Relaxed structures from a DFT study of Co substituting for Al at the Σ5 (310)[001] symmetric tilt grain boundary in L12 Al3Sc

They can include metastable forms and reference structures, such as a clean host or a free molecule. Learned potentials proposed many of the starting structures, and made any amorphous part.

A periodic cell (Al131CoSc44), relaxed in r2SCAN with the first 24 atoms held:
176
Lattice="8.1732 0 0 4.0866 12.923 0 0 0 29.1493" pbc="T T T"
Al 3.065 8.679 0.652
Al 7.152 8.679 0.652
Al 3.065 2.18 0.864
Al 7.152 2.18 0.864
Al 1.022 0.281 1.239
Al 5.108 0.281 1.239
Al 5.108 6.674 1.205
Al 9.195 6.674 1.205
Al 3.065 4.714 1.862
Al 7.152 4.714 1.862
Sc 7.152 11.267 1.947
Sc 11.238 11.267 1.947
Al 3.065 8.885 27.265
Al 7.152 8.885 27.265
Al 3.065 2.257 27.366
Al 7.152 2.257 27.366
Sc 5.108 10.694 28.375
Sc 9.195 10.694 28.375
Al 7.152 12.734 28.604
Al 11.238 12.734 28.604
Sc 5.108 3.984 28.725
Sc 9.195 3.984 28.725
Al 3.065 6.12 28.768
Al 7.152 6.12 28.768
Al 5.108 9.309 2.437
Al 9.195 9.31 2.438
Al 1.022 2.917 2.508
Al 5.109 2.915 2.509
Sc 3.065 7.352 3.223
Sc 7.152 7.352 3.223
Al 3.065 0.916 3.263
Al 7.153 0.917 3.263
Al 5.108 5.423 3.859
Al 9.195 5.423 3.86
Al 5.108 11.901 3.858
Al 9.194 11.902 3.858
Sc 3.067 3.509 4.548
Sc 7.152 3.509 4.548
Al 7.151 9.942 4.497
Al 11.237 9.942 4.497
Al 1.022 1.554 5.168
Al 5.109 1.554 5.169
Al 5.108 8.006 5.159
Al 9.195 8.006 5.159
Al 3.064 6.071 5.825
Al 7.152 6.071 5.825
Sc 7.151 12.531 5.803
Sc 11.238 12.53 5.803
Al 5.108 4.137 6.484
Al 9.195 4.136 6.484
Al 5.107 10.584 6.455
Al 9.195 10.584 6.45
Al 3.066 2.185 7.128
Al 7.15 2.185 7.128
Sc 3.063 8.642 7.123
Sc 7.151 8.643 7.123
Al 5.107 0.242 7.759
Al 1.02 0.25 7.753
Al 5.107 6.706 7.761
Al 9.194 6.706 7.758
Sc 3.062 4.768 8.435
Sc 7.151 4.768 8.434
Al 7.153 11.224 8.395
Al 11.233 11.224 8.395
Al 1.02 2.822 9.085
Al 5.106 2.822 9.089
Al 5.106 9.271 9.071
Al 9.193 9.272 9.072
Sc 3.065 0.863 9.7
Sc 7.148 0.864 9.7
Al 3.06 7.34 9.764
Al 7.153 7.339 9.764
Al 5.106 11.871 10.33
Al 5.106 5.439 10.377
Al 9.193 5.442 10.381
Al 9.192 11.87 10.372
Al 3.065 3.409 11.029
Al 7.148 3.408 11.028
Sc 7.162 9.932 10.951
Sc 11.222 9.932 10.952
Al 1.021 1.476 11.674
Al 5.108 1.472 11.688
Al 5.106 8.034 11.767
Al 9.193 8.054 11.807
Al 7.161 12.441 12.348
Al 11.224 12.441 12.348
Sc 3.066 5.992 12.385
Sc 7.149 5.994 12.384
Al 5.108 3.997 12.697
Al 9.193 3.999 12.694
Al 5.107 10.638 12.802
Al 9.193 10.625 13.021
Sc 3.07 2.19 13.818
Sc 7.144 2.19 13.819
Al 5.106 0.079 14.125
Al 1.021 0.151 14.054
Al 5.108 6.802 14.2
Al 9.195 6.799 14.208
Sc 3.077 8.944 14.161
Sc 7.139 8.942 14.16
Al 9.196 4.248 15.223
Al 5.108 4.255 15.223
Al 5.107 10.729 15.451
Co 9.193 10.877 15.725
Al 3.066 6.284 15.778
Al 7.151 6.282 15.778
Al 7.203 12.543 15.789
Al 11.185 12.542 15.789
Al 9.196 8.365 16.329
Al 5.107 8.238 16.422
Sc 1.021 1.644 16.5
Sc 5.107 1.663 16.507
Al 3.06 3.621 16.999
Al 7.156 3.62 16.996
Al 7.195 10.067 17.01
Al 11.192 10.068 17.011
Sc 5.108 5.594 17.775
Sc 9.195 5.613 17.763
Al 5.107 12.02 17.82
Al 9.194 12.021 17.807
Al 3.063 1.032 18.406
Al 7.152 1.032 18.406
Al 3.061 7.546 18.366
Al 7.154 7.547 18.365
Al 1.022 2.997 19.034
Al 5.108 2.997 19.045
Sc 5.107 9.44 19.078
Sc 9.193 9.438 19.073
Al 3.059 4.935 19.696
Al 7.156 4.934 19.696
Al 7.149 11.376 19.712
Al 11.238 11.375 19.712
Sc 5.108 0.393 20.342
Sc 1.022 0.403 20.358
Al 5.108 6.875 20.364
Al 9.194 6.872 20.363
Al 3.068 2.344 20.989
Al 7.147 2.344 20.989
Al 3.063 8.795 21.021
Al 7.153 8.796 21.021
Sc 5.108 4.29 21.661
Sc 9.195 4.282 21.66
Al 5.108 10.729 21.664
Al 9.194 10.73 21.67
Al 3.064 6.219 22.299
Al 7.152 6.219 22.299
Al 7.154 12.667 22.292
Al 11.235 12.667 22.292
Al 1.021 1.694 22.931
Al 5.108 1.692 22.927
Sc 5.108 8.15 22.984
Sc 9.195 8.149 22.984
Al 3.065 3.641 23.603
Al 7.152 3.641 23.603
Al 7.153 10.087 23.628
Al 11.238 10.087 23.629
Sc 5.108 12.039 24.233
Sc 9.195 12.039 24.241
Al 5.108 5.574 24.304
Al 9.195 5.574 24.306
Al 3.066 1.033 24.869
Al 7.152 1.033 24.869
Al 3.066 7.468 24.93
Al 7.153 7.467 24.93
Sc 1.021 2.971 25.478
Sc 5.108 2.973 25.477
Al 5.108 9.49 25.582
Al 9.195 9.49 25.584
Al 7.151 11.405 26.22
Al 11.238 11.405 26.22
Al 3.064 4.865 26.333
Al 7.152 4.865 26.333
Al 1.021 0.447 26.89
Al 5.108 0.449 26.89
Sc 5.108 6.901 26.936
Sc 9.195 6.902 26.936

A periodic cell (Al131CoSc44), relaxed in r2SCAN with the first 24 atoms held:
176
Lattice="8.1732 0 0 4.0866 12.923 0 0 0 29.1493" pbc="T T T"
Al 3.065 8.679 0.652
Al 7.152 8.679 0.652
Al 3.065 2.18 0.864
Al 7.152 2.18 0.864
Al 1.022 0.281 1.239
Al 5.108 0.281 1.239
Al 5.108 6.674 1.205
Al 9.195 6.674 1.205
Al 3.065 4.714 1.862
Al 7.152 4.714 1.862
Sc 7.152 11.267 1.947
Sc 11.238 11.267 1.947
Al 3.065 8.885 27.265
Al 7.152 8.885 27.265
Al 3.065 2.257 27.366
Al 7.152 2.257 27.366
Sc 5.108 10.694 28.375
Sc 9.195 10.694 28.375
Al 7.152 12.734 28.604
Al 11.238 12.734 28.604
Sc 5.108 3.984 28.725
Sc 9.195 3.984 28.725
Al 3.065 6.12 28.768
Al 7.152 6.12 28.768
Al 5.108 9.307 2.434
Al 9.195 9.307 2.434
Al 1.023 2.913 2.505
Al 5.108 2.914 2.505
Sc 3.065 7.349 3.22
Sc 7.152 7.348 3.22
Al 3.066 0.912 3.259
Al 7.153 0.912 3.259
Al 5.107 5.42 3.855
Al 9.196 5.419 3.855
Al 5.108 11.897 3.855
Al 9.194 11.897 3.855
Sc 3.066 3.505 4.54
Sc 7.153 3.505 4.54
Al 7.151 9.936 4.492
Al 11.238 9.936 4.492
Al 1.024 1.548 5.158
Al 5.108 1.549 5.159
Al 5.108 7.999 5.153
Al 9.195 7.999 5.153
Al 3.065 6.063 5.82
Al 7.151 6.064 5.821
Sc 7.151 12.522 5.799
Sc 11.238 12.524 5.795
Al 5.108 10.573 6.444
Al 9.195 10.573 6.444
Al 5.108 4.13 6.476
Al 9.196 4.13 6.475
Al 3.065 2.179 7.116
Al 7.151 2.183 7.109
Sc 3.064 8.631 7.115
Sc 7.151 8.633 7.115
Al 1.025 0.239 7.739
Al 5.103 0.24 7.74
Al 5.108 6.696 7.752
Al 9.195 6.696 7.752
Sc 3.064 4.753 8.433
Sc 7.151 4.76 8.431
Al 7.15 11.207 8.392
Al 11.237 11.213 8.377
Al 1.024 2.813 9.074
Al 5.104 2.814 9.074
Al 5.107 9.26 9.062
Al 9.193 9.26 9.063
Sc 3.063 0.856 9.684
Sc 7.15 0.871 9.655
Al 3.064 7.329 9.754
Al 7.151 7.336 9.759
Al 5.12 11.861 10.316
Al 9.18 11.862 10.318
Al 5.107 5.425 10.371
Al 9.193 5.426 10.371
Sc 11.236 9.931 10.938
Al 3.064 3.392 11.031
Al 7.151 3.398 11.02
Sc 7.15 9.923 10.978
Al 1.04 1.472 11.673
Al 5.09 1.472 11.673
Al 5.108 8.01 11.776
Al 9.193 8.011 11.777
Al 11.236 12.577 12.132
Sc 3.065 5.964 12.371
Sc 7.151 5.963 12.358
Al 7.151 12.416 12.401
Al 5.108 3.982 12.701
Al 9.194 3.983 12.701
Al 5.07 10.604 12.871
Al 9.23 10.604 12.873
Sc 3.064 2.135 13.83
Sc 7.15 2.194 13.831
Al 0.934 0.095 14.111
Al 5.194 0.095 14.111
Sc 3.065 8.752 14.088
Co 11.238 11.361 14.089
Al 5.134 6.726 14.185
Al 9.171 6.725 14.184
Sc 7.152 8.904 14.16
Al 5.118 4.221 15.232
Al 9.19 4.22 15.233
Al 4.792 10.623 15.628
Al 9.511 10.621 15.629
Al 3.066 6.202 15.762
Al 7.153 6.269 15.803
Al 7.152 12.576 15.784
Al 11.237 12.77 15.988
Al 5.12 8.141 16.419
Al 9.191 8.141 16.421
Sc 1.05 1.709 16.553
Sc 5.077 1.71 16.552
Al 3.066 3.633 17.03
Al 7.152 3.625 17.032
Al 7.15 10.046 17.007
Sc 5.115 5.575 17.789
Sc 9.19 5.575 17.79
Al 5.122 12.074 17.841
Al 9.177 12.075 17.84
Al 3.065 7.542 18.327
Al 3.064 1.031 18.437
Al 7.152 7.531 18.398
Al 7.151 1.1 18.475
Sc 5.096 9.459 19.032
Sc 9.205 9.458 19.031
Al 1.025 3.014 19.086
Al 5.107 3.015 19.086
Al 7.151 4.943 19.728
Al 3.065 4.961 19.721
Al 7.151 11.385 19.717
Al 11.237 11.409 19.698
Sc 1.03 0.423 20.381
Sc 5.101 0.422 20.381
Al 5.111 6.887 20.366
Al 9.194 6.888 20.366
Al 3.064 2.361 21.022
Al 7.151 2.365 21.034
Al 3.065 8.82 20.984
Al 7.152 8.813 21.005
Sc 5.104 4.304 21.688
Sc 9.2 4.304 21.688
Al 5.104 10.742 21.655
Al 9.198 10.742 21.656
Al 3.066 6.239 22.307
Al 7.153 6.241 22.3
Al 7.151 12.672 22.307
Al 11.238 12.67 22.296
Al 1.022 1.704 22.951
Al 5.107 1.704 22.95
Sc 5.104 8.166 22.975
Sc 9.2 8.166 22.976
Al 3.066 3.655 23.623
Al 7.152 3.657 23.62
Al 7.152 10.097 23.619
Al 11.239 10.097 23.623
Sc 5.107 12.045 24.242
Sc 9.197 12.045 24.242
Al 5.107 5.588 24.313
Al 9.196 5.588 24.314
Al 3.066 1.037 24.878
Al 7.153 1.038 24.877
Al 3.066 7.478 24.929
Al 7.153 7.48 24.927
Sc 1.02 2.98 25.49
Sc 5.11 2.98 25.489
Al 5.109 9.495 25.581
Al 9.195 9.495 25.581
Al 7.151 11.409 26.222
Al 11.238 11.408 26.221
Al 3.065 4.872 26.337
Al 7.151 4.872 26.338
Al 1.021 0.45 26.895
Al 5.108 0.45 26.895
Sc 5.109 6.907 26.94
Sc 9.194 6.907 26.939

A periodic cell (Al131CoSc44), relaxed in r2SCAN with the first 24 atoms held:
176
Lattice="8.1732 0 0 4.0866 12.923 0 0 0 29.1493" pbc="T T T"
Al 3.065 8.679 0.652
Al 7.152 8.679 0.652
Al 3.065 2.18 0.864
Al 7.152 2.18 0.864
Al 1.022 0.281 1.239
Al 5.108 0.281 1.239
Al 5.108 6.674 1.205
Al 9.195 6.674 1.205
Al 3.065 4.714 1.862
Al 7.152 4.714 1.862
Sc 7.152 11.267 1.947
Sc 11.238 11.267 1.947
Al 3.065 8.885 27.265
Al 7.152 8.885 27.265
Al 3.065 2.257 27.366
Al 7.152 2.257 27.366
Sc 5.108 10.694 28.375
Sc 9.195 10.694 28.375
Al 7.152 12.734 28.604
Al 11.238 12.734 28.604
Sc 5.108 3.984 28.725
Sc 9.195 3.984 28.725
Al 3.065 6.12 28.768
Al 7.152 6.12 28.768
Al 5.108 9.308 2.436
Al 9.195 9.308 2.437
Al 1.022 2.916 2.508
Al 5.109 2.916 2.508
Sc 3.065 7.35 3.224
Sc 7.152 7.351 3.224
Al 3.066 0.918 3.262
Al 7.151 0.917 3.262
Al 5.109 5.421 3.861
Al 9.195 5.421 3.86
Al 5.108 11.902 3.856
Al 9.195 11.902 3.856
Sc 3.066 3.509 4.549
Sc 7.153 3.509 4.548
Al 7.149 9.942 4.494
Al 11.239 9.942 4.494
Al 1.022 1.556 5.17
Al 5.109 1.556 5.171
Al 5.108 8.005 5.157
Al 9.195 8.004 5.157
Al 3.063 6.067 5.83
Al 7.154 6.067 5.83
Sc 7.151 12.534 5.797
Sc 11.238 12.534 5.797
Al 5.108 10.585 6.444
Al 9.195 10.588 6.444
Al 5.109 4.133 6.49
Al 9.195 4.13 6.493
Al 3.067 2.185 7.133
Al 7.15 2.185 7.133
Sc 3.064 8.643 7.117
Sc 7.151 8.643 7.117
Al 1.021 0.256 7.753
Al 5.108 0.259 7.753
Al 5.108 6.704 7.761
Al 9.195 6.704 7.762
Sc 3.063 4.761 8.447
Sc 7.151 4.762 8.447
Al 7.151 11.234 8.381
Al 11.236 11.235 8.382
Al 1.021 2.811 9.101
Al 5.107 2.818 9.093
Al 5.108 9.28 9.051
Al 9.194 9.278 9.052
Sc 3.059 0.863 9.716
Sc 7.155 0.863 9.716
Al 3.069 7.344 9.762
Al 7.147 7.345 9.762
Al 5.107 11.878 10.311
Al 9.193 11.891 10.329
Al 5.107 5.444 10.389
Al 9.193 5.454 10.384
Sc 7.158 9.954 10.916
Sc 11.229 9.953 10.916
Al 3.057 3.398 11.05
Al 7.158 3.399 11.05
Al 5.108 1.48 11.688
Al 1.022 1.369 11.836
Al 9.193 8.05 11.762
Al 5.107 8.07 11.778
Sc 3.065 6.004 12.391
Sc 7.15 6.003 12.391
Al 7.057 12.45 12.483
Al 11.33 12.451 12.483
Al 5.107 3.999 12.701
Al 9.195 3.997 12.69
Al 5.107 10.7 12.781
Al 9.194 10.691 12.793
Sc 3.024 2.21 13.839
Sc 7.191 2.21 13.837
Al 5.107 0.223 14.026
Co 1.023 0.036 14.069
Sc 3.068 8.972 14.142
Sc 7.148 8.973 14.141
Al 5.109 6.83 14.199
Al 9.195 6.838 14.191
Al 5.111 4.278 15.221
Al 9.197 4.301 15.212
Al 9.194 10.792 15.435
Al 5.107 10.872 15.371
Al 7.062 12.69 15.616
Al 11.33 12.69 15.614
Al 3.067 6.284 15.774
Al 7.152 6.285 15.775
Sc 1.02 1.683 16.445
Al 5.11 8.281 16.407
Al 9.197 8.251 16.42
Sc 5.11 1.665 16.491
Al 3.064 3.632 16.987
Al 7.154 3.633 16.989
Al 11.252 10.065 17.049
Al 7.136 10.065 17.05
Sc 5.109 5.596 17.778
Sc 9.196 5.606 17.78
Al 5.107 12.036 17.825
Al 9.195 12.032 17.804
Al 3.056 1.026 18.378
Al 7.162 1.027 18.379
Al 3.069 7.532 18.397
Al 7.148 7.532 18.396
Al 1.022 2.991 19.024
Al 5.109 2.993 19.036
Sc 5.108 9.432 19.104
Sc 9.194 9.442 19.085
Al 3.065 4.929 19.702
Al 7.152 4.929 19.701
Al 7.147 11.38 19.717
Al 11.241 11.381 19.717
Sc 5.108 0.401 20.334
Sc 1.023 0.399 20.351
Al 5.108 6.864 20.373
Al 9.195 6.867 20.373
Al 3.064 2.342 20.984
Al 7.152 2.343 20.984
Al 3.063 8.796 21.03
Al 7.153 8.796 21.031
Sc 5.108 4.282 21.663
Sc 9.195 4.281 21.662
Al 5.109 10.736 21.677
Al 9.195 10.737 21.669
Al 3.065 6.216 22.304
Al 7.152 6.216 22.303
Al 7.153 12.669 22.292
Al 11.238 12.669 22.292
Al 1.022 1.692 22.929
Al 5.108 1.692 22.928
Sc 5.109 8.151 22.985
Sc 9.195 8.151 22.985
Al 3.065 3.639 23.604
Al 7.151 3.639 23.603
Al 7.152 10.089 23.633
Al 11.24 10.089 23.633
Sc 5.108 12.042 24.241
Sc 9.195 12.04 24.24
Al 5.108 5.572 24.306
Al 9.195 5.572 24.306
Al 3.067 1.034 24.868
Al 7.152 1.034 24.868
Al 3.066 7.467 24.93
Al 7.153 7.467 24.931
Sc 1.022 2.971 25.477
Sc 5.109 2.971 25.478
Al 5.108 9.491 25.585
Al 9.195 9.491 25.584
Al 7.151 11.406 26.221
Al 11.238 11.406 26.221
Al 3.065 4.864 26.333
Al 7.152 4.865 26.333
Al 1.021 0.449 26.892
Al 5.108 0.449 26.891
Sc 5.108 6.901 26.936
Sc 9.195 6.901 26.937

A periodic cell (Al131CoSc44, net moment 0.9 μB), relaxed in r2SCAN with the first 24 atoms held:
176
Lattice="8.1732 0 0 4.0866 12.923 0 0 0 29.1493" pbc="T T T"
Al 3.065 8.679 0.652
Al 7.152 8.679 0.652
Al 3.065 2.18 0.864
Al 7.152 2.18 0.864
Al 1.022 0.281 1.239
Al 5.108 0.281 1.239
Al 5.108 6.674 1.205
Al 9.195 6.674 1.205
Al 3.065 4.714 1.862
Al 7.152 4.714 1.862
Sc 7.152 11.267 1.947
Sc 11.238 11.267 1.947
Al 3.065 8.885 27.265
Al 7.152 8.885 27.265
Al 3.065 2.257 27.366
Al 7.152 2.257 27.366
Sc 5.108 10.694 28.375
Sc 9.195 10.694 28.375
Al 7.152 12.734 28.604
Al 11.238 12.734 28.604
Sc 5.108 3.984 28.725
Sc 9.195 3.984 28.725
Al 3.065 6.12 28.768
Al 7.152 6.12 28.768
Al 5.108 9.309 2.438
Al 9.195 9.309 2.439
Al 1.022 2.916 2.507
Al 5.109 2.917 2.507
Sc 3.064 7.353 3.223
Sc 7.153 7.353 3.223
Al 3.066 0.917 3.26
Al 7.152 0.917 3.26
Al 5.108 5.426 3.859
Al 9.194 5.425 3.861
Al 5.107 11.9 3.858
Al 9.194 11.9 3.858
Sc 3.066 3.512 4.544
Sc 7.152 3.512 4.544
Al 7.152 9.941 4.501
Al 11.237 9.941 4.501
Al 1.022 1.557 5.161
Al 5.109 1.556 5.161
Al 5.108 8.006 5.163
Al 9.195 8.005 5.164
Al 3.066 6.074 5.828
Al 7.149 6.073 5.828
Sc 7.15 12.533 5.798
Sc 11.238 12.533 5.798
Al 5.108 4.142 6.481
Al 9.195 4.14 6.48
Al 5.108 10.583 6.452
Al 9.194 10.583 6.457
Al 3.064 2.192 7.119
Al 7.151 2.192 7.119
Sc 3.064 8.638 7.137
Sc 7.15 8.638 7.137
Al 1.021 0.253 7.745
Al 5.107 0.255 7.743
Al 5.107 6.705 7.773
Al 9.194 6.699 7.764
Sc 3.068 4.769 8.434
Sc 7.145 4.77 8.434
Al 7.147 11.228 8.387
Al 11.24 11.228 8.386
Al 1.02 2.836 9.077
Al 5.107 2.833 9.079
Al 5.107 9.263 9.077
Al 9.193 9.269 9.075
Sc 3.064 0.879 9.685
Sc 7.149 0.879 9.685
Al 3.042 7.328 9.801
Al 7.171 7.329 9.8
Al 5.106 11.876 10.318
Al 9.193 11.878 10.314
Al 9.192 5.442 10.384
Al 5.106 5.463 10.416
Sc 7.154 9.931 10.936
Sc 11.232 9.93 10.936
Al 3.062 3.429 11.029
Al 7.151 3.43 11.028
Al 1.02 1.493 11.657
Al 5.107 1.501 11.66
Al 5.106 8.02 11.8
Al 9.192 8.002 11.953
Al 7.149 12.458 12.33
Al 11.237 12.457 12.33
Sc 3.008 6.005 12.478
Sc 7.205 6.005 12.476
Al 5.106 4.021 12.694
Al 9.193 4.012 12.689
Al 5.106 10.628 12.81
Al 9.192 10.669 12.796
Sc 3.065 2.205 13.798
Sc 7.149 2.204 13.798
Al 1.02 0.166 14.04
Al 5.106 0.179 14.039
Sc 2.98 8.867 14.138
Sc 7.235 8.864 14.139
Al 5.108 6.791 14.224
Co 9.194 6.712 14.355
Al 5.108 4.261 15.207
Al 9.197 4.339 15.179
Al 5.107 10.712 15.434
Al 9.192 10.74 15.444
Al 3.004 6.257 15.698
Al 7.212 6.257 15.699
Al 7.148 12.667 15.82
Al 11.242 12.668 15.823
Al 9.195 8.172 16.338
Al 5.11 8.21 16.435
Sc 1.021 1.708 16.49
Sc 5.107 1.685 16.511
Al 3.06 3.649 16.981
Al 7.156 3.649 16.981
Al 7.154 10.02 17.055
Al 11.232 10.02 17.054
Sc 5.108 5.596 17.749
Sc 9.195 5.592 17.76
Al 5.108 12.04 17.805
Al 9.194 12.035 17.815
Al 3.061 1.049 18.409
Al 7.157 1.049 18.408
Al 3.064 7.513 18.376
Al 7.153 7.513 18.377
Al 1.022 3.002 19.049
Al 5.109 3.009 19.044
Sc 5.107 9.437 19.094
Sc 9.194 9.428 19.075
Al 3.065 4.931 19.7
Al 7.15 4.932 19.701
Al 7.152 11.381 19.712
Al 11.236 11.38 19.712
Sc 1.022 0.399 20.349
Sc 5.109 0.407 20.346
Al 5.108 6.858 20.36
Al 9.195 6.859 20.364
Al 3.063 2.348 20.998
Al 7.153 2.348 20.998
Al 3.062 8.793 21.02
Al 7.155 8.794 21.02
Sc 5.108 4.285 21.669
Sc 9.195 4.284 21.672
Al 5.108 10.736 21.667
Al 9.195 10.735 21.663
Al 3.064 6.217 22.302
Al 7.152 6.217 22.302
Al 7.153 12.669 22.294
Al 11.238 12.669 22.294
Al 1.022 1.693 22.934
Al 5.109 1.694 22.933
Sc 5.108 8.152 22.975
Sc 9.196 8.152 22.98
Al 3.066 3.643 23.609
Al 7.152 3.643 23.61
Al 7.153 10.089 23.627
Al 11.239 10.089 23.627
Sc 5.109 12.04 24.24
Sc 9.196 12.041 24.239
Al 5.108 5.575 24.306
Al 9.195 5.575 24.307
Al 3.066 1.032 24.87
Al 7.153 1.033 24.87
Al 3.067 7.468 24.928
Al 7.153 7.469 24.928
Sc 1.022 2.973 25.48
Sc 5.108 2.972 25.48
Al 5.108 9.49 25.581
Al 9.195 9.49 25.582
Al 7.15 11.406 26.22
Al 11.238 11.405 26.22
Al 3.065 4.866 26.334
Al 7.153 4.866 26.334
Al 1.022 0.448 26.892
Al 5.108 0.449 26.892
Sc 5.108 6.901 26.936
Sc 9.195 6.902 26.936

A periodic cell (Al131CoSc44, net moment 0.6 μB), relaxed in r2SCAN with the first 24 atoms held:
176
Lattice="8.1732 0 0 4.0866 12.923 0 0 0 29.1493" pbc="T T T"
Al 3.065 8.679 0.652
Al 7.152 8.679 0.652
Al 3.065 2.18 0.864
Al 7.152 2.18 0.864
Al 1.022 0.281 1.239
Al 5.108 0.281 1.239
Al 5.108 6.674 1.205
Al 9.195 6.674 1.205
Al 3.065 4.714 1.862
Al 7.152 4.714 1.862
Sc 7.152 11.267 1.947
Sc 11.238 11.267 1.947
Al 3.065 8.885 27.265
Al 7.152 8.885 27.265
Al 3.065 2.257 27.366
Al 7.152 2.257 27.366
Sc 5.108 10.694 28.375
Sc 9.195 10.694 28.375
Al 7.152 12.734 28.604
Al 11.238 12.734 28.604
Sc 5.108 3.984 28.725
Sc 9.195 3.984 28.725
Al 3.065 6.12 28.768
Al 7.152 6.12 28.768
Al 5.108 9.311 2.433
Al 9.195 9.311 2.434
Al 1.023 2.919 2.506
Al 5.109 2.919 2.506
Sc 3.065 7.356 3.219
Sc 7.152 7.356 3.218
Al 3.065 0.921 3.258
Al 7.152 0.921 3.258
Al 5.108 5.428 3.856
Al 9.195 5.428 3.856
Al 5.108 11.907 3.853
Al 9.194 11.907 3.853
Sc 3.066 3.516 4.544
Sc 7.153 3.516 4.544
Al 7.151 9.947 4.49
Al 11.238 9.948 4.49
Al 5.109 8.012 5.15
Al 9.195 8.013 5.149
Al 1.023 1.563 5.161
Al 5.108 1.563 5.16
Al 3.065 6.078 5.819
Al 7.151 6.078 5.82
Sc 7.151 12.542 5.791
Sc 11.237 12.543 5.792
Al 5.108 10.595 6.437
Al 9.195 10.595 6.437
Al 5.108 4.146 6.48
Al 9.196 4.146 6.479
Al 3.065 2.197 7.125
Al 7.151 2.201 7.116
Sc 3.064 8.652 7.111
Sc 7.151 8.653 7.109
Al 1.025 0.267 7.742
Al 5.103 0.267 7.742
Al 5.108 6.716 7.75
Al 9.194 6.716 7.75
Sc 3.064 4.781 8.429
Sc 7.151 4.779 8.432
Al 7.15 11.243 8.374
Al 11.237 11.242 8.368
Al 5.11 9.287 9.043
Al 9.191 9.286 9.044
Al 1.024 2.837 9.084
Al 5.104 2.837 9.083
Sc 3.064 0.877 9.714
Sc 7.15 0.89 9.674
Al 3.064 7.35 9.75
Al 7.151 7.356 9.752
Al 5.108 11.892 10.306
Al 9.192 11.891 10.306
Al 5.106 5.462 10.375
Al 9.194 5.462 10.375
Sc 11.237 9.947 10.898
Sc 7.15 9.959 10.915
Al 3.064 3.425 11.034
Al 7.151 3.433 11.022
Al 1.014 1.489 11.692
Al 5.118 1.489 11.692
Al 5.108 8.063 11.768
Al 9.192 8.064 11.769
Al 11.237 12.466 12.273
Sc 3.065 6.02 12.388
Sc 7.151 6.022 12.384
Al 7.15 12.439 12.431
Al 5.102 4.028 12.689
Al 9.201 4.029 12.689
Al 5.092 10.661 12.779
Al 9.209 10.661 12.78
Sc 3.064 2.18 13.83
Sc 7.152 2.302 13.794
Al 0.839 0.164 14.121
Al 5.288 0.164 14.121
Sc 3.065 8.961 14.146
Al 5.112 6.839 14.207
Al 9.192 6.838 14.206
Sc 7.151 9.02 14.16
Al 5.103 4.275 15.218
Al 9.202 4.276 15.218
Al 4.988 10.806 15.437
Al 9.313 10.805 15.439
Al 7.152 12.639 15.73
Al 3.066 6.28 15.779
Al 7.152 6.295 15.785
Co 11.237 12.383 15.98
Al 5.098 8.27 16.438
Al 9.209 8.27 16.438
Sc 0.979 1.663 16.487
Sc 5.15 1.663 16.488
Al 3.065 3.602 16.99
Al 7.152 3.641 17.001
Al 7.15 10.098 17.052
Al 11.237 10.102 17.129
Sc 5.106 5.599 17.782
Sc 9.198 5.599 17.782
Al 4.999 12.026 17.788
Al 9.305 12.027 17.787
Al 3.065 0.995 18.367
Al 7.152 0.965 18.353
Al 3.065 7.531 18.412
Al 7.152 7.533 18.395
Al 1.013 2.977 19.034
Al 5.117 2.978 19.035
Sc 5.118 9.422 19.128
Sc 9.185 9.424 19.127
Al 3.065 4.917 19.705
Al 7.152 4.922 19.705
Al 7.151 11.375 19.704
Al 11.238 11.36 19.762
Sc 1.031 0.386 20.351
Sc 5.1 0.386 20.35
Al 5.108 6.853 20.384
Al 9.196 6.853 20.384
Al 3.065 2.332 20.982
Al 7.152 2.325 20.984
Al 7.152 8.781 21.048
Al 3.065 8.785 21.053
Sc 5.109 4.267 21.665
Sc 9.194 4.267 21.665
Al 5.113 10.728 21.687
Al 9.19 10.728 21.687
Al 3.065 6.205 22.31
Al 7.152 6.204 22.311
Al 7.152 12.662 22.302
Al 11.239 12.66 22.3
Al 1.023 1.683 22.933
Al 5.107 1.683 22.933
Sc 5.11 8.14 22.997
Sc 9.194 8.14 22.997
Al 3.065 3.629 23.606
Al 7.152 3.628 23.605
Al 7.153 10.082 23.643
Al 11.239 10.082 23.64
Al 5.109 5.564 24.31
Al 9.194 5.563 24.311
Sc 5.109 12.035 24.25
Sc 9.195 12.036 24.25
Al 3.066 1.028 24.872
Al 7.153 1.028 24.873
Al 3.066 7.458 24.937
Al 7.153 7.458 24.938
Sc 1.022 2.966 25.481
Sc 5.108 2.966 25.481
Al 5.107 9.486 25.589
Al 9.196 9.486 25.589
Al 7.151 11.404 26.226
Al 11.238 11.403 26.225
Al 3.065 4.861 26.336
Al 7.152 4.861 26.336
Al 1.022 0.448 26.895
Al 5.108 0.447 26.895
Sc 5.108 6.898 26.94
Sc 9.195 6.897 26.94
